RbCrSnSe₄ (P1), P1 order with 67% unlike pairs by DFT-PBEsol → formation enthalpy -0.7 eV/atom
Li₉Mg₂GeO₃ (P3̄m1) by DFT-r2SCAN → volume 14 Å3/atom
Pb₂AuO₂I (R3̄m) by MGGAC → electron effective mass m* 0.48 m_e
ruthenium monosilicide (P4/nmm) by DFT-PBEsol → volume 13 Å3/atom
YSc₂In₂N₅ (I4/mmm) by r2SCAN+rVV10 (remark: doubtful: it includes the strain energy of another functional's geometry) → formation enthalpy -1.3 eV/atom
iridium oxide (P4₂/mnm) by vdW-DF (remark: doubtful: it includes the strain energy of another functional's geometry) → formation enthalpy -0.9 eV/atom [expt.: formation enthalpy -240.16 kJ/mol (298 K)]
HfCuGa (P6̄2m) by OFR2 → DOS near EF (about ±0.2 eV) 0.274 states/eV per atom
thallium hexafluoroantimonate (R3̄) by DD-RSH-CAM → calculated band gap 8.3 eV
Ru₄CoIr₇ (C2), -1.2% uniaxial strain along [010] by DFT-HSE06 → volume 13 Å3/atom
LiICl₂ (P6₃/mmc), at 2 GPa by DFT-HSE06 → cell length a 3.917 Å, cell length c 15.11 Å, ρ_calc 3.387 g/cc, mean distance to the closest neighbouring atom 2.545 Å, shortest Li–X distance (X in the first shell) 2.582 Å, maximum distance from Li to its first-shell neighbors 2.582 Å
SrZnC₂O₆ (R3̄) by DD-r2SCANH → calculated minimum direct band gap 9.047 eV
AgMnF₃ (Pm3̄m) by DFT (LDA) → min. optical phonon freq. at Γ (imag. as negative) 22.78 cm⁻¹
Fe6PtNi (Fm-3m) by DFT-PBEsol → Poisson's ratio (Hill) 0.354
ordered In₀.₄Al₀.₂Ga₀.₄P₀.₈As₀.₂ (Cm), -1.2% uniaxial strain along [100] by DFT-HSE06 → volume 23 Å3/atom
ordered Hg₀.₅Zn₀.₅SiO₃ (P3m1) by DFT-r2SCAN → ρ_calc 6.619 g/cc, mean distance to the closest neighbouring atom 1.808 Å, cell length a 3.161 Å, cell length c 12.12 Å, ⟨dNN⟩ (Hg site, 6-fold coordination) 2.359 Å
Zr₃PdNi₃Bi₄ (Pm) by DFT-PBEsol → DOS near EF (about ±0.4 eV) 0.540 states/eV per atom
AsInO₃ (Pnma) by SevenNet-l3i5 (machine-learned potential) → shear modulus (VRH average) 44.85 GPa, E_Hill 117.1 GPa, Poisson's ratio (Hill) 0.305, longitudinal acoustic velocity (polycrystalline average) 5.116 km s⁻¹, vt (polycrystal) 2.709 km s⁻¹, θD from elastic constants 384.2 K
Ca₃MgZn₃ (Imm2) by SOGGA11 (remark: doubtful: it includes the strain energy of another functional's geometry) → formation enthalpy -0.2 eV/atom
VPt₂Se₃Te₃ (Cm) by MS1 (remark: doubtful: it includes the strain energy of another functional's geometry) → formation enthalpy -0.4 eV/atom
Ga4AlInN6 (Cmmm), +0.8% uniaxial strain along [001] by DFT-HSE06 → min. optical phonon freq. at Γ (imag. as negative) 81.67 cm⁻¹
W3TaS2Se4Te2 (P3m1), P3m1 order with 8% unlike pairs by r2SCAN+D3(BJ) → formation enthalpy -0.6 eV/atom
γ-titanium aluminide by PET-OMat-S (machine-learned potential) → min. optical phonon freq. at Γ (imag. as negative) 266.4 cm⁻¹
HfPtO₄ (C2/m) by rev-vdW-DF2 (remark: without LO-TO splitting) → highest-frequency Γ mode without LO–TO splitting 592 cm⁻¹
Ti3MoC4 (R-3m) by PET-MAD-S 1.6 (machine-learned potential) → formation enthalpy -0.8 eV/atom
B₅N₃As₂ (Cm) by DFT-r2SCAN → shortest As–X distance (X in the first shell) 1.960 Å, maximum distance from As to its first-shell neighbors 2.061 Å
AuPd₄In (Cmmm) by DFT-PBEsol → K0 178 GPa
ordered Hf₀.₂₅Zr₀.₅Ti₀.₂₅Te₂ (P2/m), at 8 GPa by DFT-r2SCAN → DOS near EF (about ±0.4 eV) 0.318 states/eV per atom
Mg₃WN₄ (C2/m) by DFT-HSE06 → ρ_calc 5.385 g/cc, mean distance to the closest neighbouring atom 1.955 Å, cell length a 8.915 Å, b-axis length 7.122 Å, cell length c 6.076 Å, angle β between the conventional lattice vectors a and c 89.97 deg
NbZrSTe₃ (P3m1), on the lattice of NbPtSTe3 by DFT-HSE06 → DOS near EF (about ±0.2 eV) 0.577 states/eV per atom
SrCd₂YTe₄ (Imma), Imma order with 46% unlike pairs by MACE-MPA-0 (machine-learned potential) → volume 33 Å3/atom
Y₂BiN₂ (I4/mmm) by rMS-RPBEl → calculated band gap 0.0 eV
ordered Hf₃Sn₀.₅Si₀.₅ (Pm3̄) by PET-OMAD-S (machine-learned potential) (remark: without LO-TO splitting) → highest-frequency Γ mode without LO–TO splitting 199 cm⁻¹